Q: What does hybrid DFT (HSE06) give for Sr on La's site next to interstitial H in rhombohedral LaAlO3 (space group R-3c)?
A: The metastable (2−/1−) charge transition level above the VBM is 3.37 eV and the metastable (2−/1−) charge transition level below the CBM is 2.09 eV.

Task: estimate the DFT (r2SCAN) result for Ca on the Zr site neighboring N on the O site in monoclinic ZrO2 (remark: the host may rearrange around Ca_Zr–N_O(0); Ca_Zr–N_O(-1) is lower with its parts further apart).
Answer: metastable (1−/0) charge transition level above the VBM 1.79 eV

Q: What does DFT (r2SCAN) give for Si on the Al site neighboring an O monovacancy in θ-Al2O3 (space group C2/m) (remark: Si_Al–v_O(+3) is lower with its parts further apart)?
A: The metastable (2+/3+) charge transition level above the VBM is 2.10 eV.

Task: estimate the DFT (r2SCAN) result for Y on the Ge site neighboring Y on the Ge site in α-quartz GeO2 (space group P3121).
Answer: metastable (1−/0) charge transition level above the VBM 2.29 eV